Within PBEsol ΔSCF on r²SCAN+rVV10 geometries, a Sn atom (bonded to 4 Cl) of intact adsorbed SnCl4 on clean (100)-oriented TiN surface (θ = 0.86 nm⁻²) (remark: not checked against measurements) is found to have a core-level Sn 3d5/2 binding-energy shift (relative to Sn bonded to 4 Cl in gaseous SnCl4, after adding the adsorbate-free surface's work function) of -5.08 eV.

Within PBEsol ΔSCF on r²SCAN+rVV10 geometries, a surface Sn atom (bonded to 5 O, and to Cl of the adsorbate; 1.3 Å below the adsorbate-free surface's top heavy atom) beside reacted SiMe3Cl (split into C3H9Si (on O) and Cl (on Sn)) on clean rutile-SnO$_{2}$(110) slab (θ = 0.78 nm⁻²) (remark: its lab check passed, but had no case like this; other products may be lower; less sure, as electrons probably drifted into a level that the hole pulls down) is found to have a core-level Sn 3d5/2 binding-energy shift (relative to the substrate's own line) of 0.21 eV.